Computed values

rev-vdW-DF2 predicts that the band of the symmetric C-H stretch of CH3 bonded to C (3 modes per cell) at the reacting site after the step Hf(NEtMe)4 → Hf(NEtMe)3* + NEtMe* on clean β-Si3N4(0001) surface (cell area 1.5 nm²) (remark: the product may have lower forms) has an average length of the stretching bonds of 1.103 Å.
PBEsol gives the band of the O-H stretch of hydrogen-bonded OH bonded to Si (the 3rd highest in wavenumber of 3 such; one mode per cell) at the reacting site before the step O-H* + O-Hf(C5H5)(NMe2)2* → (O)2Hf(C5H5)(NMe2)* + HNMe2 (earlier: HfCp(NMe2)3 binds at O-H and loses NMe2 as HNMe2) on a-SiO2 surface at a coverage of 4.1 OH/nm² (cell area 1.5 nm²) (remark: one small patch, and a learned potential made the glass) an average length of the stretching bonds of 1.024 Å.
r2SCAN+rVV10 gives the band of the Ge-Si stretch of SiH2 bonded to Cl and Ge (mixed with the motion of the slab's own bonds; one mode per cell) at the reacting site after the step SiH2Cl2(g) → SiH2Cl* + Cl* (at two bonded surface atoms (bare Ge and bare Ge)) on otherwise H-covered Si(110) (1.3 nm² cell) (remark: the product may have lower forms) an average length of the stretching bonds of 2.393 Å and a Cartesian force constant of the bonded pair projected onto the bond axis of 8.0 eV/Å².
rev-vdW-DF2 gives the band of the C-C stretch of CH3 bonded to C (mixed with the N-C stretch of CH3 bonded to N; rock of CH3 bonded to C; the lower in wavenumber of 2 such; one mode per cell) at the reacting site after the step O-H* + Hf(NEtMe)4 → O-Hf(NEtMe)3* + HNEtMe on Ge(100)-(2×1), with one OH and one H on each dimer, and every OH on the same side of the row (1.3 nm² cell) (remark: the product may have lower forms) an average length of the stretching bonds of 1.530 Å.
rev-vdW-DF2 predicts that the band of the C-H stretch of CH2 bonded to C and N (the 2nd highest in wavenumber of 3 such; one mode per cell) at the reacting site after the step N-H* + Hf(NEtMe)4 → N-Hf(NEtMe)3* + HNEtMe on NH2/H-terminated AlN(10-10) (one NH2 on each surface Al, one H on each surface N) (cell area 0.9 nm²) (remark: the product may have lower forms) has an average length of the stretching bonds of 1.109 Å.
PBEsol gives the band of the antisymmetric Mo-O stretch of O bonded to three Mo (the higher in wavenumber of 2 such; 8 modes per cell) on Mo(110), with half a layer of O in threefold hollows (2×1) (cell area 1.1 nm²) an average length of the stretching bonds of 2.042 Å.
rev-vdW-DF2 gives the band of the Si-O stretch of O bonded to Hf and Si (mixed with the skeletal bend at Si bonded to three C and O; bend of OH bonded to two Hf; one mode per cell) at the reacting site after the step O-H* + SiMe3Cl → O-SiMe3* + HCl on hydroxylated monoclinic HfO2(-111), with 2.3 terminal OH and 2.3 bridging OH per nm² (1.3 nm² cell) (remark: the product may have lower forms) an average length of the stretching bonds of 1.654 Å.
rev-vdW-DF2 predicts that the band of the symmetric Si-C stretch of CH3 bonded to Si (mixed with the skeletal bend at Si bonded to two C, N and O; one mode per cell) at the reacting site after the step O-H* + SiMe2(NMe2)2 → O-SiMe2(NMe2)* + HNMe2 on hydroxylated alpha-Al2O3 (0001) carrying 15.3 × 10¹⁴ bridging OH/cm² (cell area 1.4 nm²) (remark: the product may have lower forms) has an average length of the stretching bonds of 1.885 Å.